Q: What does r2SCAN+rVV10 give for Na2Ag3Br8 in C2/m?
A: The magnetisation is 0.032 T and the spin polarisation at Fermi level is 27 %.

Q: What does DFT (r2SCAN) give for NiMn5S8 in F-43m (remark: metallic, and in good metals electrons carry most of the heat)?
A: The bulk over shear modulus is 2.76, the longitudinal sound speed is 5.27 km/s, the transverse sound speed is 2.61 km/s, the mean sound speed is 2.93 km/s, the Debye temperature is 334 K and the minimum lattice thermal conductivity is 0.86 W/(m K).

Q: What does DFT (r2SCAN) give for Tl2Ni(CN)4 in P21/c?
A: The gap slope with pressure is -138 meV/GPa, the calculated gap slope with log volume is 2.55 eV, the calculated least direct gap slope with log volume is 1.85 eV and the hydrostatic bulk modulus is 18.4 GPa.

Q: What does r2SCAN+rVV10 give for C15H10BBrF2N2 in P-1?
A: The mean Bader charge (C) is 0.10 e, the mean Bader charge (H) is 0.10 e, the mean Bader charge (B) is 2.43 e, the mean Bader charge (N) is -1.54 e, the mean Bader charge (Br) is -0.09 e and the mean Bader charge (F) is -0.86 e.

Task: estimate the DFT (r2SCAN) result for strontium hexafluorotitanate (SrTiF6) in R-3.
Answer: gap slope with pressure -238 meV/GPa, calculated gap slope with log volume 0.36 eV, calculated least direct gap slope with log volume -0.03 eV and hydrostatic bulk modulus 1.5 GPa

Q: What does DFT (r2SCAN) give for AsBiGa2O6 in C2/c?
A: The mean Bader basin volume (Bi) is 17.7 Å³, the mean Bader basin volume (Ga) is 9.1 Å³, the mean Bader basin volume (As) is 16.0 Å³ and the mean Bader basin volume (O) is 14.7 Å³.

Q: What does DFT (r2SCAN) give for scandium monotelluride (ScTe) in P63/mmc?
A: The electrons per atom (filled shells, Sc 3d) is 2.0, the band centre from the Fermi level (filled shells, Sc 3d) is -2.70 eV, the electrons per atom (filled shells, Te 5s) is 1.7, the band centre from the Fermi level (filled shells, Te 5s) is -12.88 eV, the electrons per atom (filled shells, Te 5p) is 4.7 and the band centre from the Fermi level (filled shells, Te 5p) is -4.56 eV.

Q: What does r2SCAN+U give for CuMgSi2O6 in C2/c?
A: The largest spin moment within a sphere is 0.76 μB.

Q: What does r2SCAN+U give for the iron zirconium fluoride FeZrF6 in Immm?
A: The mean spins with what they induce (Fe) is 4 μB.

Q: What does DFT (r2SCAN) give for Nb2Ga5 in P4/mbm?
A: The states at the Fermi level per eV per atom of its element (Nb 4d) is 0.65, the states at the Fermi level per eV per atom of its element (Ga 4s) is 0.033 and the states at the Fermi level per eV per atom of its element (Ga 4p) is 0.21.

Q: What does DFT (r2SCAN) give for S5SeY5 in C2/m?
A: The daylight through a 10 nm film is 88 %, the width of hyperbolic range is 0.00 eV and the mean interband ε2 from 800 to 2500 nm is 8.6.

Task: estimate the r2SCAN shifted to the HSE06 gap result for B10Cs2Na2O17 in C2/c.
Answer: refractive index at 589 nm (at 34° from a) 1.53, refractive index at 589 nm (along b) 1.57 and refractive index at 589 nm (at 18° from c) 1.59

Q: What does r2SCAN+rVV10 give for Br4Cs2O2Os in I4/mmm?
A: The electron density of states mass is 2.6 m_e, the effective density of conduction states at 300 K is 1e+20 per cm³, the distance to the next conduction band is 0.05 eV, the hole mass is 2.5 m_e, the hole density of states mass is 5.3 m_e and the effective density of valence states at 300 K is 3e+20 per cm³.

Task: estimate the DFT (r2SCAN) result for the barium platinum fluoride BaPtF in R-3m.
Answer: mean Bader charge (Ba) 1.55 e, mean Bader charge (Pt) -0.69 e and mean Bader charge (F) -0.86 e

Q: What does DFT (r2SCAN) give for Ba5AuIn4 in P4/mmm?
A: The states at the Fermi level is 0.68 per eV per atom.

Q: What does r2SCAN+rVV10 give for the barium titanium selenide Ba2TiSe4 in P21/m?
A: The distance to the next valence band is 0.01 eV.